Calculated properties

Formula, Space group, Case, Functional, Remark, ⁹¹Zr hyperfine interaction tensor eigenvalue closest to zero [MHz], ⁹¹Zr hyperfine interaction tensor eigenvalue of second-largest magnitude [MHz], Zirconium-91 principal hyperfine coupling (largest in magnitude) [MHz]
monoclinic ZrO2, P21/c, "C on O's site next to Mg on Zr's site, charge +1, spin 1/2, on the O site with 3 Zr at a mean 2.09 Å, about C1 symmetry, nucleus: Zr with 7 O at 2.10 to 2.20 Å, 3.36 Å from the atom with the most spin", HSE06 hybrid DFT, this charge is never the stable one; the isotropic part is numerically unsure by about 3 MHz; the isotropic part lacks core polarization, -7.59, -8.21, -11.9